First-principles data

Calculations on a Va_{O} center in K₂O₃Zr (Cmcm) with the study of a defect in DD-RSH-CAM (on r2SCAN's structures) yield a DD-RSH-CAM donor ionization energy of 2.00 eV and a min(ET − EV, EC − ET) for the deepest defect level in DD-RSH-CAM of 2.81 eV.